With SCAN, we obtain for Cu2NiO2 [P-3m1] a net spin moment of 0.28 μ_B/atom.
With HSE, we obtain for TiHfSe2Te2 [P3m1, #156] (remark: doubtful: it includes the strain energy of another functional's geometry) an E_form of -1.14 eV per atom.
Calculations on WRuCN [Amm2, #38] with GGA-PBEsol yield an E_form of 0.06 eV per atom.
With GGA-PBEsol, we obtain for the Mg-Ga compound MgGa2 [Fd-3m, #227] a computed bandgap energy of 0.00 eV.
With GGA-PBEsol, we obtain for Cs3KAu2P2 [Pm] an isotropic aggregate VS of 1.103 km/s and a ΘD (elastic) of 116.1 K.
Calculations on the zirconium tin oxide ZrSn2O6 [P-31m, #162] with HSE yield a minimum optical phonon frequency ω_min at the Γ point (imaginary modes negative) of 108.5 cm^-1.
Calculations on HgAg2SiSe3Te [Cm, #8] with r2SCAN+rVV10 (remark: doubtful: it includes the strain energy of another functional's geometry) yield an E_form of -0.23 eV per atom.
Calculations on the rubidium lithium lead oxide Rb2Li2PbO4 [C2/m, #12] with SCAN yield a me* of 0.46 m_e.
Calculations on HfMo4 [R-3m] with PET-OMat-S (machine-learned potential) (remark: without LO-TO splitting) yield a top zone-centre optical mode of 230 cm^-1.
With PET-OMat-S (machine-learned potential), we obtain for the titanium zirconium nickel antimonide Ti2ZrNi4Sb4 [I-42m, #121] (remark: without LO-TO splitting) a top zone-centre optical mode of 262 cm^-1.
Calculations on Ag3In2I5 [C2/m] with r²SCAN yield a computed bandgap energy of 1.57 eV.
Calculations on Y2NS [P63/mmc] with DFT-LDA yield a V/N of 16.9 Å^3/atom.
With r²SCAN, we obtain for the sodium yttrium bismuth telluride Na2YBiTe4 [P2/m, #10] (ε_biax = -2% in the (100) plane) a lattice constant a of 7.831 Å, a length of lattice vector b of 4.366 Å, a lattice parameter c of 7.791 Å, a mass density of 5.601 g/cm3, an average distance from each atom to its closest neighbor of 3.128 Å and a shortest Na nearest-neighbour distance of 3.191 Å.
As measured, BaO (Fm-3m) has an electronic permittivity of 4 (298 K) and a refractive index of 1.98 (at 589.3 nm, 293 K). Calculations on the barium oxide BaO [P63/mmc, #194] with GGA-PBEsol yield a minimum optical phonon frequency ω_min at the Γ point (imaginary modes negative) of 75.87 cm^-1, a mean electronic dielectric constant ε∞ of 3.728, a polarization-averaged long-wavelength refractive index of 1.931 and a birefringence (ne − no) of -0.007.
Calculations on the potassium lead sulfide K2Pb2S3 [C2/m, #12] with LC-ωPBE yield a minimum optical phonon frequency ω_min at the Γ point (imaginary modes negative) of -57.95 cm^-1.
With Stillinger-Weber (force field), we obtain for CdHg4Se3Te2 [Imm2] (+1.6% biaxial strain in the (001) plane) a strain energy Es of 2.777 meV atom⁻¹ and a half-trace of the in-plane stress tensor (compression negative) of 0.910 GPa.